First-principles data

We ran r2SCAN+rVV10 on Cs₁₅O₄Te₃ (P6₃/mmc) and found that its density ρ is 3.95 g/cc, its decomposition energy ΔEd (compound minus competing phases) is 68 meV atom⁻¹, its atomization energy per atom is 2.53 eV/atom and its electronic DOS g(EF) is 0.12 per eV per atom.
We ran r2SCAN on Ca₆Ni₈Cu₈Si₇H (Fm3̄m) and found that its net magnetization is 0.00 μB/atom.
We ran r2SCAN on U₂Ta₄Al₇ (R3̄m) and found that its net magnetization is 0.00 μB/atom.
We ran RPBE on a Pt₃Ag₃Ga(0001) slab (P6̄m2) (remark: on the Pt3Ag side of (0001), next to Ag and Pt) and found that its RPBE dissociative adsorption energy of O₂ (adjacent fragments) is 0.27 eV.
When Pd₃Cu (P3̄m1) is calculated with r2SCAN, the density ρ is 11.21 g/cc, the decomposition energy ΔEd (compound minus competing phases) is 15 meV atom⁻¹, the atomization energy per atom is 4.10 eV/atom and the electronic DOS g(EF) is 1.07 per eV per atom.
We ran r2SCAN+rVV10 on Ta₂O₅ (C2) and found that its E_form is -2.73 eV/atom. Experimentally, Ta2O5 (phase not stated) has a formation enthalpy of -2090 kJ/mol (298 K).
We ran r2SCAN+rVV10 on a TlHo₃(AsO₄)₄(100) slab (P4̄m2) (remark: 4f levels left out) and found that its IE (semilocal DFT) is 8.28 eV and its semilocal EA is 5.56 eV.
When TiTa2C2 (C2/c) is calculated with r2SCAN, the average volume per atom is 12.7 Å^3/atom.
We ran r2SCAN on a Mo₁₃C₁₀(001) slab (Immm) (slab: large) and found that its energy of hydrogen adsorption with the regularized-restored SCAN (r²SCAN) functional is 0.11 eV, its r2SCAN Ead(CO) is -0.94 eV and its r2SCAN adsorption energy of H relative to that of CO is 1.05 eV.
When Na₃ScGe₂Se₆ (P3̄1c) is calculated with r2SCAN+rVV10, the bulk modulus B0 is 36 GPa.
When RbZnP (P6₃/mmc) is calculated with r2SCAN+rVV10, the net magnetization is 0.00 μB/atom.
We ran r2SCAN+rVV10 on ordered GaSb₀.₂As₀.₈ (P2₁) and found that its bulk modulus B0 is 70 GPa.